Simulation summary

PBEsol gives the (11-20) surface of Sc2PBi [P63/mmc] (9.4 Å film) a calculated band gap E$_{g}$ of 0.00 eV. MGGAC predicts that a (110) film of RhCu$_{4}$Al$_{5}$ (film thickness ~9 Å, {310}-oriented with respect to the parent cubic axes, Ag in place of the outermost Cu) has a calculated band gap E$_{g}$ of 0.00 eV. r²SCAN+D3(BJ)-ATM gives a sheet of orthorhombic MoReS$_{3}$Te [Pmn2$_{1}$, orthorhombic] (2 layers thick) a calculated band gap E$_{g}$ of 0.00 eV. HISS gives a (100) film of Zr$_{2}$Ge (with a thickness of about 10 Å) a calculated band gap E$_{g}$ of 0.00 eV. MGGAC gives a (010) slab of orthorhombic Au$_{3}$In$_{2}$Sb [Cmcm, orthorhombic] (11.1 Å slab) a calculated band gap E$_{g}$ of 0.00 eV. HSE06 gives a (110) slab of cubic TiNbWAl [F$\bar{4}$3m, cubic] (6.7 Å slab) a calculated band gap E$_{g}$ of 0.00 eV. PBEsol gives triclinic InGa$_{3}$Al$_{2}$As$_{2}$Sb$_{4}$ [P1, triclinic] a calculated band gap E$_{g}$ of 0.26 eV. HSE06 predicts that a (10$\bar{1}$0) slab of hexagonal Hf$_{6}$PtSe$_{2}$ [P$\bar{6}$2m, hexagonal] (12.8 Å slab) has a calculated band gap E$_{g}$ of 0.00 eV. mBEEF gives monoclinic PtTa$_{2}$Se$_{6}$ [C2/m, monoclinic] a calculated band gap E$_{g}$ of 0.00 eV. HSE06 predicts that a (11$\bar{2}$0) slab of rhombohedral V$_{3}$PO$_{7}$ [R3m, rhombohedral] (12.0 Å slab) has a calculated band gap E$_{g}$ of 2.52 eV. HSE06 gives a (110) slab of cubic RhInBi [F$\bar{4}$3m, cubic] (20.5 Å slab) a calculated band gap E$_{g}$ of 0.00 eV. HSE06 predicts that the (10-10) surface of V2ZnN [P63/mmc] (12.4 Å film) has a calculated band gap E$_{g}$ of 0.00 eV. PBEsol gives monoclinic Pd$_{4}$Pt$_{4}$Zn$_{3}$ [Cm, monoclinic] a calculated band gap E$_{g}$ of 0.00 eV. r2SCAN predicts that tetragonal ordered Mo$_{0.5}$W$_{0.5}$O$_{3}$ [P4mm, tetragonal] has a calculated band gap E$_{g}$ of 0.47 eV. PBEsol gives a (11$\bar{2}$0) slab of rhombohedral Na$_{2}$TiTeO$_{6}$ [R$\bar{3}$, rhombohedral] (8.1 Å slab) a calculated band gap E$_{g}$ of 1.81 eV. N12 predicts that a (001) slab of monoclinic Y$_{4}$CuIn [P2$_{1}$/m, monoclinic] (8.4 Å slab) has a calculated band gap E$_{g}$ of 0.00 eV. HSE06 predicts that a (100) slab of tetragonal TaAuAl [P4/nmm, tetragonal] (8.5 Å slab) has a calculated band gap E$_{g}$ of 0.00 eV. HSE06 gives a (0001) slab of hexagonal Mg$_{2}$RuIn [P6$_{3}$/mmc, hexagonal] (8.3 Å slab) a calculated band gap E$_{g}$ of 0.00 eV. optB88-vdW predicts that a (10-10) film of Rh$_{2}$In$_{2}$Sn (~8 Å thick, indexed on the ordered crystal's axes, outermost In replaced by Al) has a calculated band gap E$_{g}$ of 0.00 eV. r2SCAN gives a (010) slab of orthorhombic Al$_{4}$CO$_{4}$ [Cmc2$_{1}$, orthorhombic] (8.6 Å slab) a calculated band gap E$_{g}$ of 0.86 eV. HISS predicts that a sheet of orthorhombic CoC$_{4}$N$_{2}$H$_{4}$Cl$_{2}$ [Cmmm, orthorhombic] (2 layers thick) has a calculated band gap E$_{g}$ of 3.29 eV. HSE06 gives a (100) slab of tetragonal CdZn$_{2}$SeTe$_{2}$ [I$\bar{4}$m2, tetragonal] (10.7 Å slab) a calculated band gap E$_{g}$ of 2.10 eV. HISS predicts that the (010) surface of Cd2Zn3S5 [Cm] (5.8 Å film) has a calculated band gap E$_{g}$ of 3.61 eV. HISS gives a sheet of trigonal HfSn$_{2}$S$_{6}$ [P$\bar{3}$1m, trigonal] (3 layers thick) a calculated band gap E$_{g}$ of 2.27 eV. HISS gives trigonal Fe$_{3}$Co$_{2}$Ni [P3m1, trigonal] (remark: not the ground state) a calculated band gap E$_{g}$ of 0.00 eV. HSE06 predicts that a (001) slab of orthorhombic La$_{2}$GaTe [Cmcm, orthorhombic] (17.4 Å slab) has a calculated band gap E$_{g}$ of 0.00 eV. r2SCAN gives the (10-10) surface of Hf2Mn3Ga [P63/mmc] (4.2 Å film) a calculated band gap E$_{g}$ of 0.00 eV. rev-vdW-DF2 predicts that a sheet of 1T'-MoTe$_{2}$ (1L) has a calculated band gap E$_{g}$ of 0.00 eV. In experiments on MoTe2 (1T', P21/m), the optical gap is 0.06 eV (monolayer, mechanically exfoliated, approximate, FTIR absorption). PBEsol gives a (001) film of MgLa$_{3}$Al (~11 Å thick ({110} of the parent tetragonal lattice)) a calculated band gap E$_{g}$ of 0.00 eV. HSE06 gives the (11-20) surface of RbCrSe2 [R3m] (3.8 Å film) a calculated band gap E$_{g}$ of 0.00 eV. HISS gives orthorhombic Ti$_{3}$W$_{4}$ [Fmm2, orthorhombic] a calculated band gap E$_{g}$ of 0.00 eV. revTPSS gives orthorhombic Cs$_{2}$KMoBr$_{3}$Cl$_{3}$ [Fmm2, orthorhombic] a calculated band gap E$_{g}$ of 0.00 eV.